DFT results

We ran DFT-HSE06 on cubic Rb2SrNiF6 in Fm-3m and found that its sizes of the largest moments within atomic spheres (Ni) is 1.77 μB.
We ran DFT-HSE06 on orthorhombic Ac3GaSi3 in Imm2 and found that its sizes of the largest moments within atomic spheres (Ac) is 0.13 μB.
We ran DFT-HSE06 on tetragonal Sr6FeTi3O14 in P4mm and found that its sizes of the largest moments within atomic spheres (Fe) is 3.51 μB.
We ran DFT-HSE06 on monoclinic Cs2TaI4Br2 in C2/m and found that its sizes of the largest moments within atomic spheres (Ta) is 0.59 μB.
When orthorhombic CeU3O8 in Cmmm is calculated with DFT-HSE06, the sizes of the largest moments within atomic spheres (U) is 1.70 μB and the sizes of the largest moments within atomic spheres (Ce) is 0.92 μB.
We ran DFT-HSE06 on triclinic CoV5O12 in P1 and found that its sizes of the largest moments within atomic spheres (Co) is 2.60 μB and its sizes of the largest moments within atomic spheres (V) is 1.88 μB.
We ran DFT-HSE06 on Ba2MgMo4O10(SeO3)4 in P1 and found that its sizes of the largest moments within atomic spheres (Mo) is 0.41 μB.
When monoclinic Ba2PrWO6 in C2/m is calculated with DFT-HSE06 (remark: 4f moments left out), the sizes of the largest moments within atomic spheres (W) is 0.40 μB.